r2SCAN gives Am4Se7S (P1) an americium 6d occupation number per atom of 1.9, an americium 5f occupation number per atom of 6.5, a centre of gravity of the occupied Am 5f states with respect to the Fermi energy of -0.64 eV, a selenium 4p occupation number per atom of 4.2, a centre of gravity of the occupied Se 4p states with respect to the Fermi energy of -2.89 eV and a sulfur 3p occupation number per atom of 4.5.
r2SCAN predicts that MgPd9Te2 (P4/mmm) has a PDOS(E$_F$) of palladium 4d orbitals per eV per atom of Pd of 0.59, a PDOS(E$_F$) of tellurium 5s orbitals per eV per atom of Te of 0.070 and a PDOS(E$_F$) of tellurium 5p orbitals per eV per atom of Te of 1.00.
r2SCAN gives tetragonal YFeCoP$_2$ (yttrium iron cobalt phosphide) (I$\bar{4}$m2) an yttrium 4d occupation number per atom of 2.3, an iron 3d occupation number per atom of 7.0, a centre of gravity of the occupied Fe 3d states with respect to the Fermi energy of -2.27 eV, a cobalt 3d occupation number per atom of 8.0, a centre of gravity of the occupied Co 3d states with respect to the Fermi energy of -2.13 eV and a phosphorus 3p occupation number per atom of 3.6.
HSE06 gives URb$_{2}$Br$_{4}$Cl$_{2}$ (C2/m, #12) a computed E$_{gap}$ of 3.00 eV.
r2SCAN gives tetragonal intermetallic Sr$_2$InSn (P4/mmm) a free-carrier plasma frequency of 4.91 eV, a Fermi velocity v$_F$ (rms) of 8.30 ×10⁵ m/s, a ρλ of 17.7 ×10⁻¹⁶ Ω m², a smallest principal plasma frequency of 4.58 eV, a max. plasma freq. of 5.53 eV and a resistivity–mean free path product along the best axis of 14.6 ×10⁻¹⁶ Ω m².
r²SCAN+U predicts that rutile-type nickel fluoride has an electron density-of-states effective mass of 2.4 m_e, a conduction-band effective DOS at 300 K of 9.3e+19 per cm³, a splitting between the lowest CB and the next like-spin CB of 0.40 eV, a hole effective mass of 2.4 m_e, a density of states effective mass of holes of 7.3 m_e and an effective DOS N$_v$ (T = 300 K) of 4.9e+20 per cm³.
r²SCAN+rVV10 predicts that orthorhombic La$_4$FeSb$_2$Se$_{10}$ (Pbcm) has a mean atoms-in-molecules (AIM) charge on La of 1.84 e, a mean atoms-in-molecules (AIM) charge on Fe of 0.91 e, a mean atoms-in-molecules (AIM) charge on Sb of 0.94 e and a mean atoms-in-molecules (AIM) charge on Se of -1.02 e.
r²SCAN with spin–orbit coupling predicts that rhombohedral intermetallic La$_2$Ni$_{15}$Cu$_2$ (R$\bar{3}$m) has an anisotropy constant K of 0.93 MJ/m³, a magnetic anisotropy energy (MAE) of 0.094 meV per magnetic atom, a magnetocrystalline anisotropy field μ₀H_A of 7.3 T, a magnetic hardness parameter κ of 3.38, an upper limit of the energy product of 20 kJ/m³ and a spin contribution to the magnetization of 0.32 T.